Calculated properties

At the MACE-MPA-0 (machine-learned potential) level, InGa$_3$Al$_2$P$_6$ (C2) shows an elastic Debye temperature of 403.8 K.
At the PET-MAD-S 1.6 (machine-learned potential) level, CsKNaScF$_6$ (Pmmm) shows an elastic Debye temperature of 345.3 K.